Y₂Ni₄CuAs₃ (P4̄m2), neutral arsenic vacancy defect (4-fold site), 30-atom cell
functional: DFT (LDA)
remark: doubtful: the average over energy may be far from the value at the Fermi level itself, and can even change the other way
D(E) averaged from about 0.4 eV below to about 0.4 eV above EF: 0.675 states/eV per atom

Sr₂IrCoSi₂ (P4̄m2), ruthenium on the iridium site, 1 in 4
functional: DFT-PBEsol
D(E) averaged from about 0.4 eV below to about 0.4 eV above EF: 0.563 states/eV per atom

Sn₂Si₄C₃Ge₃ (P1), neutral tin-on-germanium antisite (next to 3 Si and 1 Sn), 24-atom cell, from the pure elements
functional: DFT-HSE06
remark: doubtful: it includes the strain energy of another functional's geometry
formation enthalpy: 1.0 eV

KLiCd₃O₄ (Cm), phosphorus on the oxygen site (site 1 of 4), 1 in 12
functional: DFT-HSE06
unit-cell edge length a: 12.07 Å
b: 3.710 Å
lattice parameter c: 8.914 Å
mean dopant-site bond length (CN = 4): 2.541 Å
per-atom volume change ΔV/V0: 5.232 %

AlSnO3 (P-31m), (10-11) surface, 10.8 Å film
functional: DFT (LDA)
electron affinity (EA): 5.8 eV

Zn3CdHg6S4Te6 (Pm)
functional: Stillinger-Weber (force field)
bulk elastic modulus: 57 GPa

NaBa₄CuC₂O₁₀ (I4̄2m), neutral barium self-interstitial, 36-atom cell
functional: MS-B86bl
calculated energy gap between occupied and unoccupied states: 0.942 eV

Heusler MnFe₂Si
functional: LDA (VWN)
D(E) averaged from about 0.4 eV below to about 0.4 eV above EF: 0.878 states/eV per atom
spin polarization ratio near the Fermi energy: 79.42 %
highest spin magnetic moment among all atomic sites: 2.313 Bohr magnetons